DFT results

When Rh2Ge(100) [Pnma, #62] (film 10.8 angstroms in thickness) is calculated with hybrid DFT (HSE06), the computed E_gap is 0.00 eV.

When a neutral yttrium-site vacancy (13-fold site) in a sheet of Y2OBr2 (20-atom simulation cell) is calculated with r²SCAN+D3(BJ)-ATM, the computed width of the largest electronic gap close to EF is 1.960 eV and the computed energy gap between occupied and unoccupied states is 0.000 eV.

When CoTiGe(10-10) [P63mc, #186] (film 13.7 angstroms in thickness) is calculated with DFT (LDA), the vacuum work function is 4.67 eV.

When Ti4C3Ge MAX phase is calculated with SevenNet-0 (machine-learned potential), the bulk modulus B0 is 185 GPa.

When chlorine incorporated on the selenium sublattice (site 1 of 2) in SnLa6P2Se3 [P-1, #2] (1 in every 9 substituted) is calculated with DFT (r2SCAN), the a is 4.370 Å, the b-axis length is 8.739 Å, the cell parameter along the c axis is 9.783 Å, the average bond length at the dopant site (6 nearest neighbors) is 3.136 Å and the atomic volume change ΔΩ/Ω0 is -0.408 %.

When a neutral zinc interstitial in SnZnCu2S4 [P-42c, #112] (32 atoms per supercell, pure elements as reference) is calculated with DFT (PBEsol), the energy of formation is 1.45 eV.

We ran PET-OMat-S (machine-learned potential) on Au3Cu2Zn3 [P-62m] and found that its E_form is -0.14 eV atom⁻¹.

When AgPtMn2 [F222, #22] is calculated with HISS, the net magnetic moment μ is 2.32 Bohr magnetons per atom.

When Bi2Co2TaSc(010) [Pmn21, #31] (film 8.6 angstroms in thickness) is calculated with hybrid DFT (HSE06), the surface energy is 1.85 J m-2.

When NiTeS2(11-20) [R-3m, #166] (film 6.8 angstroms in thickness) is calculated with hybrid DFT (HSE06), the computed E_gap is 0.00 eV.

We ran WC on yttrium incorporated on the calcium sublattice in CaC2N2S2 [C2/c, #15] (12.5% Y doping) and found that its cell spin magnetic moment is 1 μ_B and its maximum site-projected spin moment is 0.129 μ_B.

We ran AM05 on Cu4NiCo(11-20) [P3m1, #156] (film 7.5 angstroms in thickness) and found that its vacuum work function is 4.10 eV.

We ran PET-OMAD-S (machine-learned potential) on indium incorporated on the aluminum sublattice in Al4RhMg2Ge2 [C2/m, #12] (1 in every 16 substituted) and found that its energy of substitution is 0.81 eV.

We ran LAK on WTaN [P31m, #157] and found that its average DOS within approximately ±0.4 eV of the Fermi level is 0.413 states/eV per atom.

When Rh8Pt [I4/mmm] is calculated with TM (remark: doubtful: it includes the strain energy of another functional's geometry), the E_form is -0.01 eV atom⁻¹.

We ran SevenNet-l3i5 (machine-learned potential) on boron incorporated on the nitrogen sublattice (site 5 of 5) in Zr2Hf6CN7 [Pmmm, #47] (1 in every 14 substituted) and found that its energy of substitution is 1.74 eV.